Computed values

compound, method, result
Ir(CO)4 + HCl abstraction channel of the gas-phase Cl + IrH(CO)4 reaction, ωB97X-D3(BJ), net atomic charge of Ir in the first product by Hirshfeld partitioning -0.04 e; Cl-H bond length in the second product (bond formed by the reaction) 1.28 Å; Mayer bond order (MBO) of the newly formed Cl–H bond in the second product 0.99; Hirshfeld charge on Cl in the second product -0.13 e
Ir(CO)3 + CH3Cl abstraction channel of the gas-phase IrCl(CO)3 + CH3 reaction, ωB97X-D3(BJ), net atomic charge of Ir in the first product by Hirshfeld partitioning -0.07 e; C-Cl bond length in the second product (bond formed by the reaction) 1.77 Å; Mayer bond order (MBO) of the newly formed C–Cl bond in the second product 0.97; Hirshfeld charge on C in the second product -0.08 e